{"formula": "trigonal cadmium(II) selenide", "sg": "P3221, no. 154", "xc": "strained cells' levels (r2SCAN, without spin-orbit coupling)", "electron DP constant [eV]": 4.1}